First-principles data

## alpha-Al2O3 (R-3c), Mg on Al's site next to Zn on Al's site, charge -1, spin 1/2, about C1 symmetry, nucleus: O with 3 Al at 1.83 to 1.96 Å and 1 Zn at 2.12 Å, 2.52 Å from the atom with the most spin
HSE results
remark: HSE06, which gave the structure, may spread the hole too far
isotropic part of the ¹⁷O hyperfine tensor: -9.41 MHz
axial component of the ¹⁷O hyperfine tensor, (A∥ − A_iso)/2: -13.0 MHz
¹⁷O quadrupole coupling constant: 1.76 MHz
asymmetry parameter of the electric-field-gradient (EFG) tensor: 0.50
∫(ρ↑ − ρ↓) dV over the atom's Voronoi cell: 0.074 electrons
s-orbital spin population in the atom's PAW sphere: 0.002 electrons

## monoclinic hafnium dioxide, C–Li defect pair (C_O–Li_i), charge 0, spin 1/2, on the O site with 4 Hf at a mean 2.20 Å, about C1 symmetry, nucleus: O with 4 Hf at 2.12 to 2.28 Å, 2.72 Å from the atom with the most spin
HSE results
isotropic part of the ¹⁷O hyperfine tensor: -12.3 MHz
axial component of the ¹⁷O hyperfine tensor, (A∥ − A_iso)/2: -3.90 MHz
¹⁷O quadrupole coupling constant: 0.72 MHz
asymmetry parameter of the electric-field-gradient (EFG) tensor: 0.43
∫(ρ↑ − ρ↓) dV over the atom's Voronoi cell: 0.025 electrons
s-orbital spin population in the atom's PAW sphere: 0.002 electrons